## Mo₂As₂P (Amm2)
DFT (LDA) results
remark: doubtful: it includes the strain energy of another functional's geometry
energy relative to the Imm2 order with 30% unlike pairs: -70.52 meV/atom